## Ga2Al2As2O9 (#55), at 300 kelvin
DFT-r2SCAN results
median MFP of heat-carrying phonons: 100 nm
median phonon scattering time for heat-carrying modes: 25 ps

## sodium cobalt(II) phosphate (#14), at 300 kelvin
r²SCAN+U results
median MFP of heat-carrying phonons: 27 nm
median phonon scattering time for heat-carrying modes: 9.2 ps